Formula; System; Functional; Shortest W-W distance within the cluster [Å]; Shortest distance to a surface C atom [Å]; Net Bader charge on the cluster [e]; Net Hirshfeld spin moment on the cluster [μB]; Adhesion energy against the free cluster frozen in this shape (positive if bound) [eV]
adsorbed tungsten cluster of 3 atoms on graphene; lowest-energy 3D or upright configuration; r2SCAN+rVV10; 2.31; 2.31; 1.01; 0.5; 1.98